Q: What does GGA-PBEsol give for a two-dimensional crystal of ordered ZrS₁.₇₅Se₀.₂₅?
A: The electron affinity is 5.37 eV.

Q: What does PET-OMat-S (machine-learned potential) give for Al3 Ru6 Ta1 Ti2 (P3̄m1)?
A: The GH is 95.01 GPa, the isotropic Young's modulus in the Voigt–Reuss–Hill (VRH) scheme is 247.9 GPa, the C11 is 339.4 GPa, the C12 is 148.7 GPa, the C13 is 147.0 GPa and the C33 is 342.3 GPa.

Task: estimate the HISS result for neutral antisite scandium on the gallium sublattice in Ga1 Pd1 Sc1 (P6̄m2) (36-atom cell).
Answer: density of states within about 0.4 eV of the Fermi energy 0.382 states/eV per atom

Q: What does r²SCAN give for the (1 1 0) Ga1 Ni1 Pd1 Sc1 surface (F4̄3m) (6.5 Å film)?
A: The density of states within about 0.2 eV of the Fermi energy is 0.606 states/eV per atom.

Q: What does DFT-LDA give for the (1 0 0) Bi2 Mg1 Sr2 surface (Cmc2₁) (9.7 Å film)?
A: The ionization potential is 3.93 eV.

Task: estimate the r²SCAN result for a boron-for-copper substitution in chalcopyrite CuAlSe₂ (1 in 8).
Answer: substitutional energy 4.64 eV

Task: estimate the TASK result for the (0 1 0) Ca1 Sr5 surface (Pmmn) (12.5 Å film).
Answer: calculated bandgap energy 0.00 eV

Task: estimate the rVV10 result for a bismuth-for-molybdenum substitution (next to 4 S and 2 Se) in Mo3 S5 Se5 Ta2 (P1) (1 in 6).
Answer: density of states within about 0.4 eV of the Fermi energy 0.481 states/eV per atom

Task: estimate the HSE result for a two-dimensional crystal of Fe1 Nb1 S5 (P2₁/m) (1 layer) (remark: doubtful: the cells may be in different spin or electronic states, so their differences needn't come from the stated change).
Answer: density of states within about 0.2 eV of the Fermi energy 0.111 states/eV per atom, spin polarization P close to the Fermi level 25.01 % and maximum site-projected spin moment 2.357 Bohr magnetons

Task: estimate the HSEsol result for the (010) surface of ZrTiSi4 (P-1) (5.0 Å film).
Answer: WF 4.19 eV

Q: What does TM give for the (0 0 1) Pt1 S1 Te1 surface (P2₁/m) (13.4 Å film)?
A: The density of states within about 0.2 eV of the Fermi energy is 0.289 states/eV per atom.

Q: What does GW (G0W0@PBEsol) give for a sheet of As2OS2 (P1) (2 layers)?
A: The calculated bandgap energy is 3.08 eV.